Simulation summary

pristine β-Ga₂O₃(010), surface Ga atom (bonded to 3 O, and to N of the adsorbate; 0.1 Å below the adsorbate-free surface's top heavy atom) beside intact adsorbed aniline, surface coverage 0.73 nm⁻² | r²SCAN+rVV10 (remark: the surface is metastable, as it has a lower form) | shortest bond length Ga-O: 1.76 Å | longest bond length Ga-O: 1.86 Å | bond length Ga-N (to the adsorbate): 2.02 Å